DFT results

When AlBNP (#156) ((0001) biaxial strain, ε = +1.5%) is calculated with r2SCAN meta-GGA, the lattice constant a is 3.205 Å, the lattice constant c is 5.282 Å, the density is 2.925 g/cm³, the mean distance to the nearest neighbour is 1.783 Å, the shortest distance from P to its first shell of neighbours is 1.996 Å and the longest distance from P to its first shell of neighbours is 1.996 Å.
When As2CsNa3Rb2 (#166) is calculated with DFT (PBEsol) (remark: doubtful: the cell and its end members may not have kept one structure), the energy of mixing from Cs3Na3As2 and Rb3Na3As2 in the R-3m structure is -9.237 meV/atom.
We ran rVV10 on Ga2MgSc3 (#123) and found that its calculated band gap is 0.00 eV.
When Ge2Ni3Pd (#99) is calculated with HISS, the density of states within about 0.2 eV of the Fermi level is 0.128 states/eV per atom.